r2SCAN+rVV10 run on tetragonal diplatinum silicide(001) surface finished: work function = 5.11 eV; vs experimental value: Pt2Si (I4/mmm): work function 5.6 eV (approximate mid-value of reported values)
r2SCAN+rVV10 run on Hf4Nb8TlSi12Sb8Te4 (Cmmm) finished: volume = 20.2 Å³/atom
r2SCANh run on Ba7NiNb16O48 (P1) finished: largest atomic moment = 1.62 μB, magnetisation = 0.02 T
HSE06 hybrid DFT run on InAl2Cl7 (C2) finished: calculated band gap = 5.02 eV
HSE06 hybrid DFT run on nickel(II) stannate (R32) finished: formation energy = -1.55 eV/atom
HSEsol run on AcB3C3 (Pm-3n) finished: volume = 8.6 Å³/atom
r2SCAN meta-GGA run on ScHfGe4(100) surface (C2/m), slab: large finished: adsorption energy of F by r2SCAN = -2.03 eV
r2SCAN meta-GGA run on ZrFeGe2(110) surface (Pbam) finished: work function = 4.00 eV